Within HISS, interstitial H atom in the vicinity of the a-HfO2/a-In2O3 interface (distance to interface 2 = 0.5 Å, in a-HfO2, CN(O) = 1 at q = +1, CN(In) = 2 at q = -1) (remark: one site in one model; one charge is only metastable; its depth differs with its charge; the same calculation in HSE06 missed its lab check) is found to have an E(+1/0) − EV, with EV of amorphous In2O3 of 6.10 eV and an E(+1/-1) − EV, with EV of amorphous In2O3 of 4.00 eV.